Calculated properties

formula  case  theory  remark  standard deviation over sites at the top of the valence band of the formation energy (charge +2) [eV]
self-trapped holes (a peroxide at charge +2) in amorphous Ga-Zn oxide (Ga:Zn = 5:1)  Fermi level at the conduction band minimum, against the perfect film  HISS  a learned potential made the glass; not checked against measurements, and a related check on crystals missed  0.28